First-principles data

Q: What does LDA give for AlLaO (P4/nmm) ((001) in-plane biaxial strain of +1%)?
A: The average DOS within approximately ±0.2 eV of the Fermi level is 0.566 states/eV per atom.

Q: What does r2SCAN give for Fe₂Sn₃V (Cmmm)?
A: The calculated density is 7.479 g/cm^3, the average nearest-neighbor distance is 2.683 Å, the a is 5.308 Å, the cell parameter along the b axis is 9.664 Å, the c lattice constant is 4.490 Å and the average distance from the V site to its 10 nearest neighbors is 2.729 Å.